We ran GGA-PBEsol on an isolated Hf adatom at a close-packed step edge of Pt(100) (remark: the adatom is metastable, as it's lower once it enters or rearranges the surface) and found that its energy at the lower step edge relative to the terrace is -0.490 eV. We ran r²SCAN+rVV10 on a single Zn adatom at a square-microfacet (A-type) step on the Pd(111) surface (remark: the slab's magnetism may be an artefact) and found that its energy at the lower step edge relative to the terrace is -0.829 eV. When a single Mn adatom at an A step (with a square microfacet) of Mg(0001) is calculated with r²SCAN+rVV10 (remark: the adatom is metastable, as it's lower once it enters or rearranges the surface), the energy at the lower step edge relative to the terrace is -0.857 eV. When a single Zr adatom at a square-microfacet (A-type) step on the Os(0001) surface is calculated with RPBE, the energy at the lower step edge relative to the terrace is -1.242 eV. We ran GGA-PBEsol on a single W adatom at an A step (with a square microfacet) of Hf(0001) (remark: the adatom is metastable, as it's lower once it enters or rearranges the surface) and found that its energy at the lower step edge relative to the terrace is -1.617 eV. We ran RPBE on an isolated Ni adatom at a close-packed step edge of Rh(100) and found that its energy at the lower step edge relative to the terrace is -0.312 eV. We ran r²SCAN+rVV10 on a single Al adatom at an A step (with a square microfacet) of Zn(0001) (remark: the adatom is metastable, as it's lower once it enters or rearranges the surface) and found that its energy at the lower step edge relative to the terrace is -0.919 eV. When a single Ti adatom at a square-microfacet (A-type) step on the Au(111) surface is calculated with RPBE (remark: the adatom is metastable, as it's lower once it enters or rearranges the surface), the energy at the lower step edge relative to the terrace is -0.977 eV.